Formula	Space group	Case	Functional	Remark	Lattice thermal conductivity at 200 K [W/(m K)]	Lattice thermal conductivity at 400 K [W/(m K)]	Lattice thermal conductivity at 600 K [W/(m K)]
4H-SiC	P63mc	F on C's site, 4H polytype, hexagonal (h) C site, neutral, 1 unpaired electron, F relaxed off the site, 1e20 defects/cm³, averaged over directions	HSE06 (partly with r2SCAN force constants) + T-matrix and Boltzmann transport	the same calculation in r2SCAN missed its lab check; leaves out scattering by the defect's spin or reorientation; may not be converged in the phonon mesh; from a small supercell, whose images affect the defect strongly; rough, as a distortion around the defect is nearly unstable	247	119	84.5